Calculations on a thin film exposing the (100) face of WP (tungsten phosphide) (around 9 angstroms thick, outermost phosphorus swapped out for antimony) with DFT-r2SCAN yield a work function of 4.84 eV.